Computed values

Q: What does r²SCAN+rVV10 give for a capacitor at V = 0 (film: wurtzite Al0.67Sc0.33N (0001), both electrodes: TiN (111) with Ti termination) (8 cation planes thick, ordered alloy with zigzag chains of the rarer cation, at +2% biaxial strain, rock-salt TiN strained to fit the film, abrupt single-domain model, at the interface that the polarization points away from) (remark: not checked against measurements)?
A: The surface density of contacts between the film's N and the electrode's Ti is 24.3 per nm², the shortest contact distance between film N and electrode Ti atoms is 2.22 Å, the average N(film)–Ti(electrode) contact distance is 2.32 Å, the surface density of contacts between the film's Al and the electrode's Ti is 13.9 per nm², the shortest contact distance between film Al and electrode Ti atoms is 2.61 Å and the average Al(film)–Ti(electrode) contact distance is 2.84 Å.

Q: What does r²SCAN+rVV10 give for a capacitor at V = 0 (film: wurtzite AlN (0001), both electrodes: TiN (111) with Ti termination) (12 cation planes thick, rock-salt TiN strained to fit the film, abrupt single-domain model, at the interface that the polarization points away from) (remark: not checked against measurements)?
A: The surface density of contacts between the film's N and the electrode's Ti is 12.0 per nm², the shortest contact distance between film N and electrode Ti atoms is 2.04 Å, the average N(film)–Ti(electrode) contact distance is 2.04 Å, the surface density of contacts between the film's Al and the electrode's Ti is 36.0 per nm², the shortest contact distance between film Al and electrode Ti atoms is 3.17 Å and the average Al(film)–Ti(electrode) contact distance is 3.17 Å.